Calculated properties

full-Heusler Ni2HfSn (space group Fm-3m), r2SCAN structure by DFT (r2SCAN) -> ρ₀λ figure of merit in the constant-mean-free-path approximation 13.6 ×10⁻¹⁶ Ω m²
TiNiSi-type SnPdLa, r2SCAN structure, axes b < a < c by LAK -> ρ₀λ product along a (constant mean free path approximation) 25.4 ×10⁻¹⁶ Ω m², b-axis ρ₀λ figure of merit in the constant-mean-free-path approximation 14.5 ×10⁻¹⁶ Ω m², product of bulk resistivity and electron mean free path for current along c, with constant mean free path 26.4 ×10⁻¹⁶ Ω m², ρλ (constant λ, from direction-averaged σ) 20.5 ×10⁻¹⁶ Ω m²
h-RuZrAs, r2SCAN structure by LAK -> ρ₀λ product along a (constant mean free path approximation) 32.8 ×10⁻¹⁶ Ω m², product of bulk resistivity and electron mean free path for current along c, with constant mean free path 8.06 ×10⁻¹⁶ Ω m², ρλ (constant λ, from direction-averaged σ) 16.2 ×10⁻¹⁶ Ω m²
LaGeI (space group P-3m1), r2SCAN structure by hybrid DFT (HSE06) (remark: without dispersion, so weakly bound layers or chains may lie too far apart) -> ρ₀λ product along a (constant mean free path approximation) 23.9 ×10⁻¹⁶ Ω m², product of bulk resistivity and electron mean free path for current along c, with constant mean free path 2280 ×10⁻¹⁶ Ω m², ρλ (constant λ, from direction-averaged σ) 35.6 ×10⁻¹⁶ Ω m²